Simulation summary

Rb3ReO5 (P2/c) by r2SCAN0 -> theoretical direct band gap 5.40 eV, calculated density 4.45 g/cc
Li2ZnGa (P-43m) by r²SCAN -> calculated density 4.27 g/cc, signed distance to the hull of all other phases (positive above) 43 meV/atom, atomization energy per atom 2.15 eV/atom, electronic density of states at the Fermi level N(EF) 0.25 per eV per atom